Computed values

| Crystal | System | Functional | Remark | 300 °C effective formation energy referred to the bulk crystal at stoichiometry [eV] |
|---|---|---|---|---|
| Zr vacancy on Si-terminated C49 ZrSi2(021) | ideal bulk-truncated surface | r2SCAN meta-GGA | not checked against measurements; its lowest form is Si vacancy plus Si on Zr's site; a lower form of the defect may exist; may not be converged with the cell's size; another, rearranged cut of this plane is lower; this ideal face wouldn't be stable in equilibrium | 0.55 |
| the Ni vacancy on Ni-terminated δ-Ni2Si(100) | ideal cut, lowest-energy termination | r2SCAN meta-GGA | not checked against measurements | 0.16 |
| vacant Si site on the Nb–Si-terminated (11-20) surface of NbSi<sub>2</sub> in the C40 structure | unreconstructed, termination with the lowest surface energy | r2SCAN meta-GGA | not checked against measurements; its lowest form is Si vacancy plus Si on Nb's site plus Nb on Si's site; this ideal face wouldn't be stable in equilibrium | 1.18 |
| Ni adatom on Al-terminated D513 Ni2Al3(0001) | unreconstructed, termination with the lowest surface energy | RPBE | not checked against measurements; this ideal face wouldn't be stable in equilibrium | 0.59 |